Simulation summary

Within HSE, the (110) surface of InAlAsSb [Pmn21] (3.7 Å film) is found to have an average nearest-neighbor distance of 2.511 Å, a z$_{max}$ − z$_{min}$ of the slab's atomic positions of 2.082 Å and a smallest interatomic separation of 2.412 Å.

A (001)-cut slab of MgScPt (about 8 Å thick, orientation given in the ordered crystal's axes, with hafnium in place of the outermost scandium) was studied in GGA-PBEsol, where its average nearest-neighbor distance equals 2.623 Å, its thickness excluding van der Waals radii equals 6.476 Å and its distance from a substituted site to the nearest host atom in the film equals 2.575 Å.

Within r²SCAN, Ga$_3$AlAs$_2$Sb$_2$ (010) [Cm] (slab thickness = 4.2 Å) is found to have an average nearest-neighbor distance of 2.455 Å, a z$_{max}$ − z$_{min}$ of the slab's atomic positions of 2.917 Å and a smallest interatomic separation of 2.392 Å.

A (010)-cut slab of Ru$_3$Ga$_2$Al (~13 Å thick ({110} of the parent cubic lattice), outermost Ga replaced by Si) was studied in GGA-PBEsol, where its average nearest-neighbor distance equals 2.528 Å, its thickness excluding van der Waals radii equals 10.49 Å and its distance from a substituted site to the nearest host atom in the film equals 2.444 Å.

NiAgCu$_2$ (11$\bar{2}$0) [R3m] (slab thickness = 5.3 Å) was studied in r²SCAN, where its average nearest-neighbor distance equals 2.441 Å, its z$_{max}$ − z$_{min}$ of the slab's atomic positions equals 4.386 Å and its smallest interatomic separation equals 2.332 Å.

La$_2$PdAgGe$_2$ (11$\bar{2}$0) [P$\bar{6}$m2] (slab thickness = 4.4 Å) was studied in r²SCAN, where its average nearest-neighbor distance equals 2.671 Å, its z$_{max}$ − z$_{min}$ of the slab's atomic positions equals 2.700 Å and its smallest interatomic separation equals 2.533 Å.

Ta$_2$WMo (110) [P4/mmm] (slab thickness = 6.8 Å) was studied in r²SCAN, where its average nearest-neighbor distance equals 2.762 Å, its z$_{max}$ − z$_{min}$ of the slab's atomic positions equals 4.535 Å and its smallest interatomic separation equals 2.756 Å.

Within HSE, BaCaZnP$_2$ (100) [Cmc2$_1$] (slab thickness = 4.2 Å) is found to have an average nearest-neighbor distance of 2.551 Å, a z$_{max}$ − z$_{min}$ of the slab's atomic positions of 5.958 Å and a smallest interatomic separation of 2.327 Å.